First-principles data

Calculations on InAc$_{2}$O$_{2}$ [I4/mmm] with DFT-r2SCAN yield a ρ of 7.59 g/cm³, an E$_{compound}$ − E$_{competing}$ phases of -5 meV atom⁻¹ and a cohesive energy of 5.64 eV per atom.
Calculations on Sn$_{2}$AuSe$_{4}$ [R-3m] with r2SCAN+rVV10 yield a ρ of 7.41 g/cm³, an E$_{compound}$ − E$_{competing}$ phases of 53 meV atom⁻¹, a cohesive energy of 3.41 eV per atom and a N(E$_{F}$) of 0.22 per eV per atom.
With DFT-r2SCAN, we obtain for Sr2MgMoO6 [I4/m] a ρ of 5.30 g/cm³, an E$_{compound}$ − E$_{competing}$ phases of -37 meV atom⁻¹ and a cohesive energy of 5.69 eV per atom.
Calculations on Cr$_{2}$La$_{3}$N$_{6}$ [I4/mmm] with DFT-r2SCAN yield a ρ of 6.77 g/cm³, an E$_{compound}$ − E$_{competing}$ phases of 111 meV atom⁻¹, a cohesive energy of 5.51 eV per atom and a N(E$_{F}$) of 0.37 per eV per atom.
With DFT-r2SCAN, we obtain for Ti8Al2SbN4 [Pmm2] (no spin) a ρ of 4.84 g/cm³, a cohesive energy of 5.63 eV per atom and a N(E$_{F}$) of 0.465 per eV per atom.
Calculations on AlH$_{3}$SiCO$_{3}$ [R-3] with r2SCAN+D4 yield a ρ of 2.08 g/cm³.
With r2SCAN+rVV10, we obtain for Pt9Si2As6 [Fm-3m] a ρ of 11.65 g/cm³, an E$_{compound}$ − E$_{competing}$ phases of 239 meV atom⁻¹, a cohesive energy of 5.24 eV per atom and a N(E$_{F}$) of 0.49 per eV per atom.
Calculations on Mo$_{14}$Rb$_{4}$N$_{21}$ [P-6] with DFT-PBEsol yield a ρ of 6.70 g/cm³, an E$_{compound}$ − E$_{competing}$ phases of 40 meV atom⁻¹ and a N(E$_{F}$) of 0.43 per eV per atom.
Calculations on OsCeSr$_{2}$O$_{6}$ [P2$_{1}$/c] with DFT-r2SCAN yield a ρ of 7.04 g/cm³, an E$_{compound}$ − E$_{competing}$ phases of 52 meV atom⁻¹ and a cohesive energy of 5.97 eV per atom.
With DFT-r2SCAN, we obtain for ordered OsSe$_{0.25}$S$_{1.75}$ [R3] a ρ of 9.62 g/cm³, an E$_{compound}$ − E$_{competing}$ phases of 18 meV atom⁻¹ and a cohesive energy of 5.05 eV per atom.
With DFT-r2SCAN, we obtain for Ta$_{2}$Ti$_{5}$Si$_{2}$N$_{10}$ [P-3m1] a ρ of 6.89 g/cm³, an E$_{compound}$ − E$_{competing}$ phases of 65 meV atom⁻¹, a cohesive energy of 6.66 eV per atom and a N(E$_{F}$) of 0.24 per eV per atom.
With DFT-r2SCAN, we obtain for BiCe3Ge4O16 [No. 21] a ρ of 6.01 g/cm³, an E$_{compound}$ − E$_{competing}$ phases of 76 meV atom⁻¹ and a cohesive energy of 5.51 eV per atom.